DFT results

formula  symmetry  system  method  result  lab value
C2Si3  C2/m  -  GGA-PBEsol  D(E) averaged from about 0.2 eV below to about 0.2 eV above EF 0.131 states/eV per atom  -
NiAs-type CrSb  -  -  r2SCAN+rVV10  D(E) averaged from about 0.2 eV below to about 0.2 eV above EF 0.420 states/eV per atom; DOS spin polarization near EF 69.66 %; largest atomic spin magnetic moment 3.269 Bohr magnetons  ordered moment 2.7 μB (hexagonal, for Cr, neutron diffraction)
Fe4N (iron nitride)  Pm-3m  FM spin arrangement  LAK  D(E) averaged from about 0.2 eV below to about 0.2 eV above EF 0.490 states/eV per atom; DOS spin polarization near EF -85.35 %; largest atomic spin magnetic moment 3.090 Bohr magnetons  Fe4N (perovskite type, Pm-3m): ordered moment 3 μB (for Fe, Fe(e) site)
ordered Hf0.5Zr0.5  P-6m2  -  GGA-PBEsol  D(E) averaged from about 0.2 eV below to about 0.2 eV above EF 0.927 states/eV per atom; average Fermi velocity 3.255 10⁵ m/s  -